Simulation summary

[r²SCAN] a-In–Ga–Zn–O with cation ratio In:Ga:Zn = 3:2:1, O atom (bonded to 2 In and 2 Ga; 3.06 Å from the defect) at interstitial H (charge +1; as a hydroxyl; nearest metals Ga at 2.4 Å, In at 2.6 Å, Ga at 2.7 Å, Ga at 3.1 Å and Ga at 3.2 Å) (remark: such values missed their lab check; a learned potential made the glass; includes a lasting rearrangement of the glass): quadrupole coupling C_Q of ¹⁷O = 2.45 MHz, field-gradient asymmetry η = 0.83
[RPBE//rev-vdW-DF2] formation of Pt(acac)* and CH3C(O)CHC(CH2)O* from the adsorbed acetylacetonato complex Pt(CH3C(O)CHC(CH2)O)(acac) on Pt(111), acac: acetylacetonate (remark: this method puts whole depositions too far uphill): reaction energy (each species adsorbed separately) = -0.47 eV
[HSE06 ΔSCF on r²SCAN+rVV10 geometries] hydroxyl-terminated wurtzite ZnO(0001) with bridging OH at a surface density of 5.6 nm⁻², surface Zn atom (bonded to 3 O, and to N of the adsorbate; 1.3 Å below the adsorbate-free surface's top heavy atom; one of 3 alike) beside the adsorbed product of the step OH* + N2H4 → NHNH2* + H2O, θ = 0.92 nm⁻² (remark: the slab has an unscreened polarization field; the slab's own field lowers the top's lines by roughly 0.2 eV against the substrate's; its calibration, in a metal, may not carry over; the product may have lower forms): core-level Zn 2p3/2 binding energy (from the vacuum level of the adsorbate-free surface, calibrated to one measured line) = 1024.27 eV
[HSE06 ΔSCF on r²SCAN+rVV10 geometries] pristine (-111) facet of m-HfO2, Si atom (bonded to 3 H and Si) of intact adsorbed Si2H6, θ = 0.76 nm⁻² (remark: not checked against measurements; at best metastable, as a reacted form is lower): core-level Si 2p3/2 binding-energy shift (relative to Si bonded to 3 H and Si in gaseous Si2H6) = -1.67 eV
[PBEsol] diffusion of the pair of substitutional W and a vacancy on Al sites along the Σ5 (310)[001] symmetric tilt grain boundary in CsCl-type IrAl (remark: not checked against measurements; not relaxed in its magnetic state): migration barrier (along [001]) = 2.48 eV, migration barrier in the easiest direction minus the bulk's = -1.49 eV, migration barrier in the easiest direction minus the bulk's, plus the segregation energy = -2.99 eV
[ωB97M-V/SMD//B3LYP-D4] aqueous cleavage of the Si-O bond of Si(OH)-O at a corner of the cube Si8O12, whose other corners bear H (a cluster model of SiO2) by water (helped by H3PO4), 3 added explicit waters, c(etchant) = 1 mol/L, along the associative path (remark: this method missed its lab check): electronic energy of the reactant complex relative to the separated reactants = -51.3 kJ/mol, electronic energy of the first transition state relative to the separated reactants (Si-O forms and 2 H transfers) = 25.3 kJ/mol, electronic energy of the intermediate relative to the separated reactants (adduct) = 23.4 kJ/mol, electronic energy of the second transition state relative to the separated reactants (Si-O breaks and H transfer) = 35.4 kJ/mol, electronic energy of the product complex relative to the separated reactants = -34.7 kJ/mol
[HSE06 ΔSCF on r²SCAN geometries] amorphous In-Ga oxide (In:Ga = 3:1), Ga atom (neighbours O at 1.85, 1.87, 1.90, 2.00 and 2.03 Å; nearest metal Ga at 2.92 Å; 2.24 Å from the defect) at an O vacancy (charge +2; the missing O was bonded to 3 In and 1 Ga; nearest metals In at 2.2 Å, Ga at 2.2 Å, In at 2.3 Å, In at 2.5 Å and In at 3.3 Å) (remark: not checked against measurements; a learned potential made the glass; the structure isn't a minimum in HSE06; without the cell's charged background, about 0.2 eV higher per unit of positive charge): core-level Ga 2p binding-energy shift (relative to its element's mean in the defect-free film) = 0.12 eV
[r²SCAN+rVV10] β-Si3N4(0001) with 6.0 NH2/nm² and 6.0 NH/nm², band of the twist of NH2 bonded to two Si (mixed with the Mo-N stretch of N bonded to Mo and Si; one mode per cell) at the reacting site after the step N-H* + MoF6 → N-MoF5* + HF, 1.5 nm² per periodic cell (remark: not checked against measurements; other bonds also changed, which the equation doesn't show; the product may have lower forms): infrared intensity (per cell, field normal to the surface) = 45 km/mol